Computed values

When chromium tetraphosphide [C2/c, monoclinic] is calculated with r2SCAN meta-GGA, the average Bader volume per Cr atom is 10.2 Å³ and the average Bader volume per P atom is 16.9 Å³. We ran r2SCAN+rVV10 on Cs2CrTiS4 [Fddd, orthorhombic] and found that its average Bader volume per Cs atom is 39.0 Å³, its average Bader volume per Cr atom is 13.2 Å³, its average Bader volume per Ti atom is 10.4 Å³ and its average Bader volume per S atom is 36.0 Å³. When C22H22I8N4S4 [P-1, triclinic] is calculated with r2SCAN+rVV10, the average Bader volume per C atom is 10.6 Å³, the average Bader volume per H atom is 6.1 Å³, the average Bader volume per N atom is 13.8 Å³, the average Bader volume per S atom is 24.8 Å³ and the average Bader volume per I atom is 47.8 Å³. When Cs8I3Br5 [R-3m, rhombohedral] is calculated with r2SCAN+rVV10, the average Bader volume per Cs atom is 41.6 Å³, the average Bader volume per I atom is 62.3 Å³ and the average Bader volume per Br atom is 49.7 Å³. We ran r2SCAN+rVV10 on Hg5TeS4 [P3m1, trigonal] and found that its average Bader volume per Hg atom is 26.1 Å³, its average Bader volume per Te atom is 35.8 Å³ and its average Bader volume per S atom is 26.7 Å³. When BaAuSn3 [I4mm] is calculated with r2SCAN meta-GGA, the average Bader volume per Ba atom is 28.6 Å³, the average Bader volume per Au atom is 28.9 Å³ and the average Bader volume per Sn atom is 28.5 Å³. We ran r2SCAN+rVV10 on KInAl2Cl8 [R-3] and found that its average Bader volume per K atom is 23.0 Å³, its average Bader volume per In atom is 32.7 Å³, its average Bader volume per Al atom is 4.5 Å³ and its average Bader volume per Cl atom is 34.0 Å³. When Cs2S2O3·H2O [C2/m, monoclinic] is calculated with r2SCAN meta-GGA, the average Bader volume per Cs atom is 35.4 Å³, the average Bader volume per H atom is 2.4 Å³, the average Bader volume per S atom is 17.8 Å³ and the average Bader volume per O atom is 18.2 Å³.